At the DFT (r2SCAN) level, Rb3Pt2O4 (space group Cmcm) shows a cohesive energy with spin-orbit coupling of 3.84 eV/atom.
At the hybrid DFT (HSE06) level, VThO4Br (space group C2/m) shows a calculated band gap of 2.88 eV.
At the r²SCAN+rVV10 level, C2H5CuO4P (space group P21/c) shows a field gradient Vzz (Cu) of -13.9 ×10²¹ V/m², a field gradient's asymmetry (Cu) of 0.42, a quadrupole coupling size (Cu) of 74.1 MHz, a highest NQR line (Cu) of 38.1 MHz, a field gradient Vzz (P) of -2.30 ×10²¹ V/m² and a field gradient's asymmetry (P) of 0.07.
At the r²SCAN + spin-orbit coupling level, C11H10N4 (space group P-1) shows a valence spin splitting of 0.00 meV, a valence spin splitting coefficient α of 0.00 eV Å, a conduction spin splitting of 0.00 meV and a conduction spin splitting coefficient α of 0.00 eV Å.
At the r²SCAN+rVV10 level, TbPr2Tl3S6 (space group C2/m) shows a formation energy of -1.69 eV per atom.
According to r²SCAN+rVV10, YIn3Te6 (space group P21/m) has a mean Bader basin volume (Y) of 16.6 Å³, a mean Bader basin volume (In) of 20.3 Å³ and a mean Bader basin volume (Te) of 38.7 Å³.
According to DFT (r2SCAN), SnCuRuNb (space group F-43m) has a nearest neighbours (Nb–Cu) of 2.74 Å and a nearest neighbours (Ru–Sn) of 2.74 Å.
According to DFT (r2SCAN), Ni2ScYSb2 (space group Pm) has an electrons per atom (filled shells, Sb 5s) of 1.5, a band centre from the valence band top (filled shells, Sb 5s) of -10.08 eV, an electrons per atom (filled shells, Sb 5p) of 3.8 and a band centre from the valence band top (filled shells, Sb 5p) of -3.43 eV.